First-principles data

4H-silicon carbide (P6_3mc, No. 186), Ag dopant on a Si site (AgSi), most stable geometry for each charge state by HSE06 (remark: not checked against measurements) => minimum principal component of the elastic dipole tensor for q = 0 (positive = expansive) 12.6 eV, intermediate principal elastic dipole component, charge 0 (sign convention: positive = expansive) 12.6 eV, maximum eigenvalue of the elastic dipole tensor Pij for q = 0 (positive = expansive) 12.8 eV
hafnium dioxide (HfO2) (Pca2_1, No. 29), Al-N pair (AlHf–NO), most stable geometry for each charge state by r2SCAN (remark: the supercell may bias an open shell's anisotropy; not checked against measurements) => lowest eigenvalue of the elastic dipole tensor in charge state +1, with the Fermi level at the VBM (positive for lattice expansion) 0.3 eV, elastic dipole tensor, middle principal component, q = +1, EF at VBM, positive if the defect expands the lattice 1.8 eV, largest eigenvalue of the defect force-dipole tensor at charge +1, with the Fermi level at the valence band edge (positive when the defect expands the lattice) 4.2 eV